Computed values

A Ga atom (bonded to 4 O; 3.19 Å from the defect) at an O vacancy (charge +2; the missing O was bonded to 2 In, 1 Ga and 1 Zn; nearest metals Ga at 2.1 Å, In at 2.2 Å, In at 2.7 Å, Zn at 2.9 Å and Ga at 3.1 Å) in InGaZnO₄ (amorphous, low density, 4.75 g/cm³) was studied in HSE06 on r2SCAN geometries (remark: such values missed their lab check; a learned potential made the glass; includes a lasting rearrangement of the glass), where its C_Q (e²qQ/h) of ⁷¹Ga equals 25.2 MHz.